First-principles data

1. GaAlN2 (P3m1), +3% biaxial strain in the (0001) plane: CHGNet 0.3.0 (machine-learned potential) elastic strain energy 17.93 meV/atom, half-trace of the in-plane stress tensor (compression negative) 8.554 GPa
2. ordered HfS0.5Se1.5, sheet, +6% biaxial strain in its plane: DFT (PBE) elastic strain energy 67.57 meV/atom, avg. in-plane σ2D (tension > 0) 3.940 N/m
3. Fe5CoPtNi (P4/mmm), +0.8% uniaxial strain along [010]: MACE-MPA-0 (machine-learned potential) elastic strain energy 0.212 meV/atom, uniaxial stress (tension positive) 0.695 GPa
4. YScO3 (P63/mmc), +1.5% biaxial strain in the (0001) plane: PET-OMat-S+D3(BJ) (machine-learned potential) elastic strain energy 5.122 meV/atom, half-trace of the in-plane stress tensor (compression negative) 3.925 GPa
5. Hf4NbN5 (I4/mmm), +1.2% biaxial strain in the (100) plane: PET-OMat-S (machine-learned potential) elastic strain energy 4.536 meV/atom, half-trace of the in-plane stress tensor (compression negative) 5.255 GPa
6. ordered Mg0.4Zn0.6O (R3m), -1.5% biaxial strain in the (11-20) plane: rigid-ion Morse (force field) elastic strain energy 3.337 meV/atom, half-trace of the in-plane stress tensor (compression negative) -2.961 GPa
7. ordered Cd0.6Zn0.4O (R-3m), -1% uniaxial strain along [0001]: r2SCAN meta-GGA elastic strain energy 0.659 meV/atom, uniaxial stress (tension positive) -1.799 GPa
8. ordered Mg0.5Zn0.5O (Pmn21), +3% uniaxial strain along [010], other dimensions held: PET-OMat-S (machine-learned potential) elastic strain energy 4.889 meV/atom, uniaxial stress (tension positive) 4.077 GPa